Calculated properties

According to LAK ΔSCF on r²SCAN geometries, a Ga atom (neighbours O at 1.84, 1.85 and 1.97 Å; H at 1.56 Å; nearest metal Zn at 3.06 Å; 1.56 Å from the defect) at interstitial H (charge -1; as H on metal; nearest metals Ga at 1.6 Å, Ga at 2.0 Å, Ga at 2.5 Å, Ga at 3.1 Å and Zn at 3.4 Å) in a-Ga-Zn-O (cation ratio Ga:Zn = 2:1) (remark: not checked against measurements; a learned potential made the glass; usually not the lowest form at this charge; without the cell's charged background, about 0.2 eV higher per unit of positive charge) has a gallium 2p core-level binding energy minus its mean value in the film without defects of 0.27 eV.
According to harmonic transition-state theory on rev-vdW-DF2, the reaction CH2N* → HCN* + H* on Si-terminated Mo3Si(110) precovered with 17.7 Si per nm² (1.35 nm² cell) (remark: this method missed its lab check on clean surfaces' barriers; the surface itself rearranges; the layer rearranges into a lower form than its reference; the search may have missed a lower arrangement of the layer) has a log10 of the reverse rate constant in s⁻¹ at 300 °C, per site at unit coverages of 5.1.
At the HSE06 on r²SCAN geometries level, an In atom (bonded to 6 O at 2.09 to 2.24 Å) in amorphous oxide with a metal composition of In:Ga:Zn = 1:1:4 (pristine, quenched model 5) (remark: such values missed their lab check, which had only other elements; a learned potential made the glass) shows a ¹¹⁵In C_Q of -174 MHz.
According to harmonic transition-state theory on optB88-vdW//rev-vdW-DF2, Si3H8* → SiH3SiH2* + SiH3* on silicon-terminated tetragonal MoSi2(112) with 14.5 preadsorbed F/nm² (in-plane cell area 1.24 nm²) (remark: the same calculation in rev-vdW-DF2 missed its lab check on clean surfaces' barriers; the surface itself rearranges; the layer rearranges into a higher form than its reference, and a lower one may exist; an adsorbed state may be short-lived; the layer has a lower arrangement that the search missed; counts from the reactant's rearranged layer; may include a further rebuilding of the surface; no saddle, and the path may rise further) has a log10 of the reverse rate constant in s⁻¹ at 300 °C, per site at unit coverages of -1.1.
According to r²SCAN, an O atom (neighbours Ga at 1.83 Å (which has 4 O), Ga at 1.88 Å (4 O), In at 2.18 Å (6 O); 2.45 Å from the defect) at interstitial H (charge -1; as H on metal; nearest metals Ga at 1.5 Å, Ga at 2.6 Å, Ga at 2.9 Å, In at 2.9 Å and Ga at 3.0 Å) in a-In-Ga-O (cation ratio In:Ga = 1:1) (remark: not checked against measurements; a learned potential made the glass; usually not the lowest form at this charge; includes a lasting rearrangement of the glass; without the cell's charged background, about 0.2 eV higher per unit of positive charge; with the core hole its sign may differ) has an initial-state O 1s core-level shift (CLS) from the mean O binding energy in the defect-free film of -0.54 eV and an initial-state O 1s core-level binding energy shift relative to the same atom in the defect-free structure of -0.74 eV.
At the PBEsol + defect scattering theory level, interstitial N next to a vacancy of Nb in Al3Nb (I4/mmm) (D022 structure) (remark: not checked against measurements; only the initial slope, as a whole at.% may add far less) shows an average residual resistivity per at.% over crystal directions, dilute limit of 127 μΩ cm per at.%.
According to G₀W₀@r²SCAN + r²SCAN relaxation energies, the point defect Ta_i in zircon (ZrSiO4) (remark: a lower state may be missing; spin-orbit coupling matters here, and is left out; less sure for a partly filled d or f shell; the host's gap may be too narrow; not converged with the cell's size; not checked against measurements) has an E(2+/+) - E_VBM of 4.73 eV and an E(+/0) - E_VBM of 5.30 eV.
At the r²SCAN+rVV10 level, the band of the antisymmetric C-H stretch of CH3 bonded to Si (6 modes per cell) at the reacting site before the step O-SiMe3* + ZnEt2 → O-ZnEt* + SiMe3Et (earlier: SiMe3(NMe2) binds at O-H and loses NMe2 as HNMe2) on surface-hydroxylated α-Al2O3(0001) with bridge-bonded OH at an areal density of 15.3 nm⁻² (in-plane cell area of 1.4 nm²) shows a bond length averaged over the stretching bonds of 1.095 Å and a longitudinal Cartesian force constant between the bonded atoms of 29.8 eV/Å².
At the PBEsol ΔSCF on HSE06+D3(BJ) geometries level, a W atom (bonded to 5 Se at 2.50 to 2.52 Å; 2.6 Å from the defect's centre; 3.1 Å into the monolayer WSe2 from the other interface) at a Se vacancy (charge -1; spin moment 1 μB; 1.6 Å into the monolayer WSe2 from the interface) in a stack of a-HfO2 on monolayer WSe2 (remark: atoms' shifts narrowly missed their lab check; one small model of the interface; the mean of any spin-split line) shows a W 4f core-level shift from the average line within undefected single-layer WSe2 of -0.68 eV.
At the r²SCAN level, interstitial O atom at the C-type core of the Frank partial of vacancy character in SiC (P63mc, No. 186) (4H polytype, b = 1/4[0001], ξ along ⟨11-20⟩, faulted (0001) plane, lowest-energy core among those searched, 12.3 Å line length per defect) (remark: this method missed its lab check in Si; the clean core has a lower form, which was corrected for) shows a defect–dislocation interaction energy at EF = Eg/2 above the VBM, attraction counted as positive, charge +1 at the core and 0 in bulk of 4.24 eV and a segregation energy to the dislocation for charge state 0, sign chosen so that positive means attraction of 4.27 eV.
At the HSE level, an O vacancy with added H near the interface of orthorhombic Hf0.5Zr0.5O2(100) on amorphous SiO2 (5.7 Å into the amorphous SiO2 from interface 1) (remark: one site in one model; shallow levels aren't counted; the passivant doesn't stay bonded at the defect; includes a wider rearrangement of the stack) shows a most stable charge state for EF at the valence band maximum of orthorhombic Hf0.5Zr0.5O2 of 3 e and a lowest-formation-energy charge state at the CBM of orthorhombic Hf0.5Zr0.5O2 of -1 e.
At the rev-vdW-DF2 level, an ordered monolayer of the thiol C2H6S (R-SH → RS* + ½ H2, R = ethyl) on bare RuAl(110) (3.19 molecules per nm², 2 per cell) (remark: r2SCAN+rVV10's magnetism here may be an artefact) shows an average number of bonds to the surface of 2 per molecule and a mean S_ads–Ru_surf bond length of 2.35 Å.
At the r²SCAN level, the TiC(210) surface (Fm-3m, No. 225) (Ti site 1.04 Å under the highest surface atom, optimized 1×1 slab, 15.5 Å thick, cut between layers with spacing d = 0.97 Å, Ti + C termination at both top and bottom) (remark: may depend on the slab's thickness) shows an outward displacement from the ideal bulk position of -0.11 Å, a lateral atomic relaxation from the bulk-truncated position of 0.07 Å, a partial charge from Bader analysis of 1.72 e and a d_min(Ti-C) of 2.013 Å.
At the HSE level, the point defect Cr_Hf in HfZrO4 (Pc, No. 7) (polar orthorhombic phase, Hf and Zr in alternate (001) planes, charge 0, spin 1, about C1 symmetry, nucleus: Hf with 7 O at 2.03 to 2.40 Å, 3.48 Å from the atom with the most spin) (remark: hardly checked against measurements for such a metal; the isotropic part lacks core polarization) shows an isotropic hyperfine coupling constant of ¹⁷⁷Hf of 1.56 MHz and a ¹⁷⁷Hf dipolar HFC A_dip (A∥ = A_iso + 2A_dip) of 0.15 MHz.
At the r²SCAN on HSE06 geometries level, a Cr_i-Zn_Si pair in c-Si (charge -1, spin 5/2, about C3v symmetry, nucleus: Si with 4 Si at 2.36 Å, 4.59 Å from the atom with the most spin, mean of 3 alike) shows a spin density integrated over the atom's Voronoi cell of 0.009 electrons.
At the level of a mean-field microkinetic model on r²SCAN+rVV10//rev-vdW-DF2 (worse than guessing on published processes), thermal atomic layer deposition of CoSi2 on the Co/Si-terminated (110) surface of CoSi2 by sequential exposure to Co(tmeda)Cl2 and SiH4 (doses: 10 Pa for 2 s then 100 Pa for 10 s, with 5 s purges, tmeda: tetramethylethylenediamine) (remark: this model missed its lab check; growth from the precursor alone may be false; the model has no sink for the precursor's carbon, so any that stays limits growth; some by-products' volatility is assumed; saturation is unsure, as dense layers rebuild the surface; no growth of CoSi2, with solid C favoured; that may be false, as this functional puts deposition too far uphill) shows a net GPC (Co, 200 °C) of 0.011 atoms/nm², a net GPC (Si, 200 °C) of 0.022 atoms/nm², a net GPC (Co, 300 °C) of 0.078 atoms/nm² and a net GPC (Si, 300 °C) of 0.16 atoms/nm².